Computed values

crystal  space group  functional  Voigt–Reuss–Hill shear modulus [GPa]  E_VRH [GPa]  elastic stiffness coefficient c11 [GPa]  elastic stiffness coefficient c12 [GPa]  elastic stiffness coefficient c44 [GPa]  Poisson's ratio from the Hill-averaged bulk and shear moduli
zincblende AlP  F-43m  MACE-MPA-0+D3(BJ) (machine-learned potential)  43.72  114.7  135.4  84.97  63.23  0.312